Computed values

[HSE06 + spin-orbit coupling] Ge₅Si₁₁ (space group P1), hole carriers: max. power factor/τ (Seebeck magnitude ≥ 100 μV/K, T = 300 K) = 12 ×10¹⁰ W/(m K² s)
[r2SCAN + spin-orbit coupling] LiNiH3 (space group Pm-3m), electrons (remark: The undoped crystal's own electrons and holes change the coefficient by 10 μV/K or more up to 10²¹ per cm³ at 300 K, up to 10²¹ at 600 K and up to 10²¹ at 900 K, and the second set's often at heavier doping and lower temperature too. Those values hang on the overlap, and on giving electrons and holes the same relaxation time. r2SCAN can close a real gap. HSE06 gives these bands no gap): maximum power factor divided by relaxation time at 300 K = 0.52 ×10¹⁰ W/(m K² s), maximum power factor divided by relaxation time at 600 K = 1.1 ×10¹⁰ W/(m K² s), maximum power factor divided by relaxation time at 900 K = 2.3 ×10¹⁰ W/(m K² s)